Compound; Symmetry; System; Method; Remark; Result
ordered Al0.25In0.75N; Amm2; -; DFT-HSE06; -; volume per atom 14.7 Å³ per atom
stannite-type Ag2ZnSnS4; -; pressure: 3 GPa; DFT-PBEsol; -; volume per atom 21.3 Å³ per atom
M'-YTaO4; P2/c; [100]–[010] shear strain: +2.4%; MACE-MPA-0+D3(BJ) (machine-learned potential); -; "energy relative to the unstrained structure 1.428 meV per atom; shearing stress (τ) 1.539 GPa"
C6Cl2N2S4; P2_1/c; -; DD-PBE0; -; calculated direct band gap 2.129 eV
CO2-I; -; -; B1WC; doubtful: it includes the strain energy of another functional's geometry; relative total energy (P42/mnm phase taken as zero) -7.44 meV per atom
ordered Al2SSe1.5Te0.5; Pm; -; rev-vdW-DF2; -; average distance from the Al site to the atoms in its nearest-neighbour shell 2.497 Å
Pd2AgSn; P4/mmm; on the lattice of Pd2CuSn; DFT-PBEsol; -; B0 233 GPa
CaNiCl6; R-3; -; DFT-r2SCAN; -; "elastic modulus C33 59.27 GPa; elastic modulus C44 18.66 GPa; isotropic aggregate VP 4.198 km s⁻¹; isotropic aggregate VS 2.210 km s⁻¹; Debye temperature (elastic) 258.7 K"
Co4Cu3; I4/mmm; -; MACE-MPA-0 (machine-learned potential); -; volume per atom 11.4 Å³ per atom
AgAuSnO2; C2/c; -; MACE-MPA-0 (machine-learned potential); without LO-TO splitting; highest optical phonon frequency at Γ 454 cm^-1
In3Se2S; Immm; -; DFT-PBEsol; -; near-Fermi-level density of states (DOS, window half-width ≈ 0.2 eV) 0.446 states/eV per atom
YHgPb; P6_3mc; -; HISS; -; calculated E_gap 0.00 eV
ordered AgCNTe0.75S0.25; Pm; -; GW (G0W0@HSE06); -; calculated E_gap 3.26 eV
WSnTe4; Cm; -; rVV10; -; E_form 0.10 eV atom⁻¹
V2Ir3Zn; P4/mmm; -; MACE-MPA-0 (machine-learned potential); -; B0 237 GPa
Ni4AgCu; Amm2; -; SOGGA; doubtful: it includes the strain energy of another functional's geometry; E_form 0.18 eV atom⁻¹